[HSE06] A-La₂O₃, Si–vacancy complex (Si_La–V_O), charge +2, spin 1/2, on the O site with 6 La at a mean 2.73 Å, about Cs symmetry, nucleus: La with 6 O at 2.32 to 2.70 Å, 4.14 Å from the atom with the most spin, mean of 2 alike (remark: the isotropic part lacks core polarization): ¹³⁹La Fermi contact hyperfine coupling = 107 MHz, ¹³⁹La dipolar hyperfine term A_dip (A∥ = A_iso + 2A_dip) = 15.7 MHz